{"formula": "zinc-blende aluminum arsenide", "case": "chromium substituting for aluminum (Cr_{Al}), charge state -1, 4 unpaired electrons", "xc": "DFT (PBEsol)", "remark": "from a small supercell, whose images affect the defect strongly", "separation between the chromium atom and each of its 4 nearest arsenic atoms [angstrom]": 2.45}